crystal & symmetry & theory & result \\
\hline
Ca$_{3}$Cu$_{3}$Zn intermetallic & Cmcm, no. 63 & r²SCAN & resistivity times mean free path along worst axis 36.0 ×10⁻¹⁶ Ω m² \\
barium lanthanum sulfide Ba$_{2}$LaS$_{3}$ & C2/m, no. 12 & r2SCAN+rVV10 & resistivity times mean free path along worst axis 32.5 ×10⁻¹⁶ Ω m² \\
Sr2Pt6BAs & I4mm & r²SCAN & resistivity times mean free path along worst axis 34.6 ×10⁻¹⁶ Ω m² \\
Ga$_{5}$Al$_{3}$ intermetallic & C2/m, no. 12 & r²SCAN & resistivity times mean free path along worst axis 6.61 ×10⁻¹⁶ Ω m² \\
SrLa$_{2}$Sn$_{2}$ intermetallic & P4/mbm, no. 127 & r²SCAN & resistivity times mean free path along worst axis 53.7 ×10⁻¹⁶ Ω m² \\
Y$_{2}$Ni$_{4}$Ge$_{3}$Si & P$\bar{4}$m2, no. 115 & r²SCAN & resistivity times mean free path along worst axis 18.4 ×10⁻¹⁶ Ω m² \\
1T'-WTe$_{2}$ & P2$_{1}$/m, no. 11 & r2SCAN+rVV10 & resistivity times mean free path along worst axis 456 ×10⁻¹⁶ Ω m² \\
Pd2Ag3Au & Cmmm & r²SCAN & resistivity times mean free path along worst axis 15.1 ×10⁻¹⁶ Ω m² \\
niobium manganese silicide NbMnSi & P4/nmm, no. 129 & r²SCAN & resistivity times mean free path along worst axis 15.1 ×10⁻¹⁶ Ω m²; spin polarisation of current 14 % \\
Au$_{5}$GeBi & P4/mmm, no. 123 & r²SCAN & resistivity times mean free path along worst axis 16.5 ×10⁻¹⁶ Ω m² \\
Rh$_{3}$Sb$_{2}$As$_{2}$ & P2$_{1}$/c, no. 14 & r²SCAN & resistivity times mean free path along worst axis 25.9 ×10⁻¹⁶ Ω m² \\
Pu$_{2}$AsO$_{2}$ & P$\bar{3}$m1, no. 164 & r²SCAN & resistivity times mean free path along worst axis 79.8 ×10⁻¹⁶ Ω m² \\
YMg$_{6}$Zr intermetallic & P4/mmm, no. 123 & r²SCAN & resistivity times mean free path along worst axis 34.9 ×10⁻¹⁶ Ω m² \\
chromium manganese indium carbide CrMnInC & P$\bar{3}$m1, no. 164 & r²SCAN & resistivity times mean free path along worst axis 229 ×10⁻¹⁶ Ω m² \\
Ta$_{2}$Co intermetallic & I4/mcm, no. 140 & r²SCAN & resistivity times mean free path along worst axis 12.7 ×10⁻¹⁶ Ω m² \\
Nb$_{3}$AuSn intermetallic & P2$_{1}$/m, no. 11 & r²SCAN & resistivity times mean free path along worst axis 33.8 ×10⁻¹⁶ Ω m² \\
Ni$_{6}$AuZn$_{5}$ intermetallic & P2/m, no. 10 & r²SCAN & resistivity times mean free path along worst axis 15.6 ×10⁻¹⁶ Ω m² \\
nickel manganese telluride NiMnTe$_{6}$ & R$\bar{3}$, no. 148 & r²SCAN & resistivity times mean free path along worst axis 27.2 ×10⁻¹⁶ Ω m² \\
Nb5S2 & I4/mmm & r2SCAN+rVV10 & resistivity times mean free path along worst axis 27.9 ×10⁻¹⁶ Ω m² \\
TaCrP & Pnma & r²SCAN & resistivity times mean free path along worst axis 30.0 ×10⁻¹⁶ Ω m²; spin polarisation of current -42 % \\
ScZr$_{4}$Ni$_{5}$Sn$_{5}$ intermetallic & R3m, no. 160 & r²SCAN & resistivity times mean free path along worst axis 129 ×10⁻¹⁶ Ω m² \\
Ti$_{3}$RhIr$_{2}$ intermetallic & Cmmm, no. 65 & r²SCAN & resistivity times mean free path along worst axis 10.2 ×10⁻¹⁶ Ω m² \\
MnFe intermetallic & P4/mmm, no. 123 & r²SCAN & resistivity times mean free path along worst axis 20.2 ×10⁻¹⁶ Ω m²; spin polarisation of current 26 % \\
lanthanum scandium palladium antimonide La$_{2}$ScPd$_{4}$Sb$_{3}$ & P$\bar{4}$m2, no. 115 & r²SCAN & resistivity times mean free path along worst axis 60.0 ×10⁻¹⁶ Ω m² \\
indium titanium sulfide In$_{2}$Ti$_{3}$S$_{6}$ & P$\bar{1}$, no. 2 & r²SCAN & resistivity times mean free path along worst axis 300 ×10⁻¹⁶ Ω m² \\
Sc3AsSe2 & C2/m & r²SCAN & resistivity times mean free path along worst axis 18.7 ×10⁻¹⁶ Ω m² \\
Au$_{8}$Ge$_{2}$Bi & C2/m, no. 12 & r²SCAN & resistivity times mean free path along worst axis 21.5 ×10⁻¹⁶ Ω m² \\
lanthanum rhodium germanide LaRh$_{2}$Ge$_{2}$ & P4/nmm, no. 129 & r²SCAN & resistivity times mean free path along worst axis 44.6 ×10⁻¹⁶ Ω m² \\
ruthenium gallium germanide Ru$_{2}$GaGe & P4/mmm, no. 123 & r²SCAN & resistivity times mean free path along worst axis 9.45 ×10⁻¹⁶ Ω m² \\
YGeBi & Cmcm & r2SCAN+rVV10 & resistivity times mean free path along worst axis 57.7 ×10⁻¹⁶ Ω m² \\
SrScZn4 & P6/mmm & r²SCAN & resistivity times mean free path along worst axis 34.3 ×10⁻¹⁶ Ω m² \\
U$_{2}$Rh$_{2}$In intermetallic & P4/mbm, no. 127 & r²SCAN & resistivity times mean free path along worst axis 35.2 ×10⁻¹⁶ Ω m² \\